Calculated properties

SrAl2S4 in Cccm, (011) slab | DFT (r2SCAN) | ionization energy 6.7 eV
Ba3InAs3 in Pnma, (100) slab | DFT (r2SCAN) | ionization energy 2.8 eV